Within r2SCAN meta-GGA, LaMnSbO6 (space group P312) (remark: without scattering by spins) is found to have an aa component of the lattice thermal conductivity tensor at 300 K (BTE with r2SCAN force constants) of 8.70 W m-1 K-1, a r2SCAN lattice thermal conductivity κ_L in the b direction at 300 K from the phonon Boltzmann equation of 8.70 W m-1 K-1, a κ_L,c(300 K) from DFT (r2SCAN) + phonon BTE of 6.99 W m-1 K-1, a Tr(κ_L)/3 of the isotopically pure material at 300 K (BTE, r2SCAN functional) of 8.14 W m-1 K-1 and a κ_L along the highest-κ direction at 300 K (r2SCAN, BTE) of 8.70 W m-1 K-1. α-CaZn2(PO4)2 was studied in r2SCAN meta-GGA, where its aa component of the lattice thermal conductivity tensor at 300 K (BTE with r2SCAN force constants) equals 2.56 W m-1 K-1, its r2SCAN lattice thermal conductivity κ_L in the b direction at 300 K from the phonon Boltzmann equation equals 1.97 W m-1 K-1, its κ_L,c(300 K) from DFT (r2SCAN) + phonon BTE equals 2.09 W m-1 K-1, its phonon MFP at 50% of cumulative κ_L at 300 K from the Boltzmann transport equation with r2SCAN equals 33.0 nm, its Tr(κ_L)/3 of the isotopically pure material at 300 K (BTE, r2SCAN functional) equals 2.15 W m-1 K-1 and its four-phonon contribution to the total scattering rate of heat-carrying phonons at 300 K (BTE, r2SCAN) equals 19.7 %. Within r²SCAN+rVV10, Zn2Sn2Sb3P (space group C2) is found to have an aa component of the lattice thermal conductivity tensor at 300 K (BTE with r2SCAN force constants) of 10.18 W m-1 K-1, a r2SCAN lattice thermal conductivity κ_L in the b direction at 300 K from the phonon Boltzmann equation of 10.95 W m-1 K-1, a κ_L,c(300 K) from DFT (r2SCAN) + phonon BTE of 10.40 W m-1 K-1, a phonon MFP at 50% of cumulative κ_L at 300 K from the Boltzmann transport equation with r2SCAN of 183.9 nm, a Tr(κ_L)/3 of the isotopically pure material at 300 K (BTE, r2SCAN functional) of 10.83 W m-1 K-1 and a four-phonon contribution to the total scattering rate of heat-carrying phonons at 300 K (BTE, r2SCAN) of 12.5 %. Cs2Zn3S4 (space group Ibam) was studied in r2SCAN meta-GGA, where its aa component of the lattice thermal conductivity tensor at 300 K (BTE with r2SCAN force constants) equals 1.92 W m-1 K-1, its r2SCAN lattice thermal conductivity κ_L in the b direction at 300 K from the phonon Boltzmann equation equals 1.70 W m-1 K-1, its κ_L,c(300 K) from DFT (r2SCAN) + phonon BTE equals 1.08 W m-1 K-1, its phonon MFP at 50% of cumulative κ_L at 300 K from the Boltzmann transport equation with r2SCAN equals 19.5 nm, its Tr(κ_L)/3 of the isotopically pure material at 300 K (BTE, r2SCAN functional) equals 1.58 W m-1 K-1 and its four-phonon contribution to the total scattering rate of heat-carrying phonons at 300 K (BTE, r2SCAN) equals 11.4 %.